Computed values

formula  system  method  minimum optical phonon frequency ω_min at the Γ point (imaginary modes negative) [1/cm]
wurtzite CuH  -1% (10-10) biaxial strain  DFT-PBEsol  94.52